{"compound": "β-LiAg", "space_group": "Pm-3m, no. 221", "method": "PBEsol", "Hill-averaged Poisson ratio": 0.367}
{"compound": "B2 LiMg", "space_group": "Pm-3m, no. 221", "method": "r2SCAN", "Hill-averaged Poisson ratio": 0.222, "vL (polycrystal) [km s⁻¹]": 6.293, "aggregate shear-wave velocity VS [km s⁻¹]": 3.761, "elastic Debye temperature θD [K]": 454.9}
{"compound": "Hg1 Nb3", "space_group": "Pm-3n, no. 223", "method": "SevenNet-0 (machine-learned potential)", "Hill-averaged Poisson ratio": 0.388, "vL (polycrystal) [km s⁻¹]": 4.713, "aggregate shear-wave velocity VS [km s⁻¹]": 2.019, "elastic Debye temperature θD [K]": 255.8}